DFT results

Q: What does DFT-HSE06 give for Co3Pd3HfGe4 (Pm)?
A: The calculated band gap is 0.0 eV.